When a Ta-for-Hf substitution (TaHf) in Hf₄RuRh₃ (space group #139) (site fraction 1/16) is calculated with r2SCAN+SOC, the energy of substitution is 1.25 eV.
When a Co-for-Zn substitution (CoZn) in Hf₄ZnN₃ (space group #194) (site fraction 1/6) is calculated with r2SCAN+rVV10, the energy of substitution is 1.01 eV.
When a Ni-for-W substitution (NiW) in hP12-tungsten diboride (site fraction 1/16) is calculated with N12 (remark: doubtful: it includes the strain energy of another functional's geometry), the energy of substitution is 1.29 eV.
When a Ge-for-Al substitution (GeAl) (next to 12 Al) in AuAl₇ (space group #225) (site fraction 1/56) is calculated with vdW-DF2, the energy of substitution is 0.73 eV.